{"formula": "tetragonal CSe₂", "sg": "P4₂/mnm, tetragonal", "case": "[110]–[001] shear strain: +0.75%", "xc": "PBEsol+D3", "electron effective mass m* [mₑ]": 0.82}
{"formula": "trigonal RuIr₄Ni₅", "sg": "P3m1, trigonal", "xc": "HSE06", "magnetic moment per atom [Bohr magnetons per atom]": 0.53}
{"formula": "tetragonal MgAg₅Zn₂", "sg": "I4/mmm, tetragonal", "xc": "PBEsol", "theoretical energy band gap [eV]": 0.00}
{"formula": "monoclinic FrK₂AgAu₂As₂", "sg": "C2/m, monoclinic", "xc": "PBEsol", "polycrystalline P-wave velocity [km s⁻¹]": 2.486, "transverse acoustic velocity vT in polycrystalline form [km s⁻¹]": 1.367, "Debye temperature from elastic constants [K]": 148.9}
{"formula": "tetragonal AlBN₂", "sg": "P4̄m2, tetragonal", "case": "+3% biaxial (110) strain at constant perpendicular cell length", "xc": "PBEsol", "electron effective mass m* [mₑ]": 0.42}
{"formula": "rhombohedral MnZr₃O₈", "sg": "R3̄m, rhombohedral", "xc": "r2SCAN+rVV10", "strong optical absorption onset E_onset at 10 μm⁻¹ [eV]": 2.636, "reflectance (589 nm) [%]": 23.22, "refractive index at 589 nm": 2.860, "k at 589 nm": 0.006, "refractive index at 193 nm": 2.463, "k at 193 nm": 1.174}
{"formula": "cubic Re₃Ge", "sg": "Pm3̄n, cubic", "xc": "rev-vdW-DF2", "remark": "without LO-TO splitting", "highest optical phonon frequency at Γ [cm^-1]": 210}
{"formula": "CuC2N3", "sg": "Cmcm", "case": "+1.2% shear strain between [001] and [100]", "xc": "DD-RSH-CAM", "theoretical minimum vertical band gap [eV]": 4.907, "median of the optical transition energies [eV]": 8.485}